- Fe2IrPdNi4 in Pmmm: PET-OMat-S (machine-learned potential) lowest optical phonon at the zone centre (negative if imaginary) 112.9 cm⁻¹
- NaBiS2 (sodium bismuth sulfide) in R-3m: PBEsol lowest optical phonon at the zone centre (negative if imaginary) 92.32 cm⁻¹
- Hg3GaN in Pm-3m: PBEsol lowest optical phonon at the zone centre (negative if imaginary) 10.16 cm⁻¹
- CsGeI2Br in Pmmm, -1% biaxial strain in the (001) plane: PET-OMAD-S (machine-learned potential) lowest optical phonon at the zone centre (negative if imaginary) -76.47 cm⁻¹
- hexagonal indium nitride, under biaxial strain of +1.5% in the (0001) plane: PBEsol lowest optical phonon at the zone centre (negative if imaginary) 86.96 cm⁻¹
- VMoN2 in R-3m: SevenNet-0 (machine-learned potential) lowest optical phonon at the zone centre (negative if imaginary) -212.2 cm⁻¹
- Ta2GeSi3 in Amm2: BLYP lowest optical phonon at the zone centre (negative if imaginary) 104.2 cm⁻¹
- MgS (magnesium sulfide) in P63mc, under biaxial strain of +1% in the (0001) plane: PBEsol lowest optical phonon at the zone centre (negative if imaginary) 35.06 cm⁻¹, mean electronic relative permittivity 4.144, long-wavelength refractive index (mean over directions) 2.036, birefringence (extraordinary less ordinary index) 0.004 [expt.: unstrained MgS (B1, Fm-3m): refractive index 2.271 (at 589 nm); unstrained MgS (rock-salt, Fm-3m): electronic permittivity 5.11]